Computed values

With r2SCAN, we obtain for L21 Co₂TiSn a shear modulus of 92 GPa and an elastic modulus (E) of 234 GPa.

Calculations on Fe₈Co₂Al₉Si (space group P4/m, no. 83) with r2SCAN yield a shear modulus of 94 GPa and an elastic modulus (E) of 232 GPa.

With r2SCAN+U+rVV10, we obtain for Pb₂TiO₆ (space group P4₂/mnm, no. 136) a shear modulus of 71 GPa and an elastic modulus (E) of 187 GPa.

With r2SCAN+U+rVV10, we obtain for FeAs₂O₄ (space group P4₂/mbc, no. 135) a shear modulus of 24.8 GPa and an elastic modulus (E) of 66.1 GPa.